Calculated properties

CaNi6Si4 in #187 by DFT-r2SCAN -> phonon-limited resistivity at 300 K along the best direction in r2SCAN 17.46 μΩ cm, ratio of the highest to the lowest resistivity by direction in r2SCAN 1.92, phonon-limited resistivity at 77 K by Ziman's formula in r2SCAN 2.94 μΩ cm, rise of the phonon-limited resistivity with temperature at 300 K in r2SCAN 0.391 % per K, Drude lifetime of the electrons at 300 K in r2SCAN 16.6 fs, plasma energy in r2SCAN 3.38 eV
GdRuSn in #129 by DFT-r2SCAN -> volume 23.2 Å³/atom